Computed values

compound & case & method & remark & shortest bond length O-Zr [Å] & longest bond length O-Zr [Å] & bond length O-Si (to the adsorbate) [Å] \\
\hline
pristine (-111) facet of m-ZrO$_{2}$ & surface O atom (bonded to 2 Zr, and to Si of the adsorbate; 0.1 Å above the adsorbate-free surface's top heavy atom) beside reacted SiMe3F (split into C3H9Si (on O) and F (on Zr)), at a coverage of 0.75/nm² & r²SCAN+rVV10 & other products may be lower & 2.16 & 2.20 & 1.66 \\